Computed values

Calculations on SnMg2GeN4 in #82 with r²SCAN yield a CBM effective mass of 0.21 mₑ.
With BEEF-vdW, we obtain for Y4S4TeSe in #12 a CBM effective mass of 0.47 mₑ.
With r2SCAN+D3(BJ), we obtain for Ga4PAsSb2 in #82 a CBM effective mass of 0.05 mₑ.
Calculations on SnMg2SiP4 in #82 with GGA-PBEsol (remark: doubtful) yield a CBM effective mass of 0.59 mₑ.
With HLE17, we obtain for TaYN2O in #26 a CBM effective mass of 0.73 mₑ.
Calculations on K3Cs2ClI4 in #71 with SCAN+rVV10 yield a CBM effective mass of 0.37 mₑ.
With r²SCAN, we obtain for Pb5Hg2S6Se in Imm2 a CBM effective mass of 0.74 mₑ.
Calculations on Sc2AgAsSe2 in #119 with HSE yield a CBM effective mass of 1.03 mₑ.
With r²SCAN, we obtain for In2TeSSe in #9 a CBM effective mass of 0.24 mₑ.
With GGA-PBEsol, we obtain for VNO in P21/c a CBM effective mass of 1.18 mₑ.
With GGA-PBEsol, we obtain for SnBaSb2O8 in #164 a CBM effective mass of 0.34 mₑ.
With GGA-PBEsol, we obtain for Zn3CdBe4S8 in #156 a CBM effective mass of 0.37 mₑ.
Calculations on Ag2BaSiSe2S2 in #42 with AM05 yield a CBM effective mass of 0.18 mₑ.
With r²SCAN, we obtain for LuOH in #166 a CBM effective mass of 0.72 mₑ.
Calculations on ordered K0.6Li0.4I in #44 with GGA-PBEsol yield a CBM effective mass of 0.33 mₑ.
With r²SCAN, we obtain for AlLaCO in #186 a CBM effective mass of 0.54 mₑ.